## clean wz-ZnO(10-10) surface, surface Zn atom (bonded to 3 O, and to N of the adsorbate; 0.1 Å above the adsorbate-free surface's top heavy atom; one of 2 alike) beside the adsorbed product of the step Sn(NMe2)4 → Sn(NMe2)3* + NMe2*, adsorption density 0.75 nm⁻²
r²SCAN ΔSCF on r²SCAN+rVV10 geometries results
remark: its lab check passed, but had no case like this; its calibration, in a metal, may not carry over; the product may have lower forms
Zn 2p3/2 BE (vs. E_vac of the adsorbate-free surface, one-point calibration to experiment): 1026.02 eV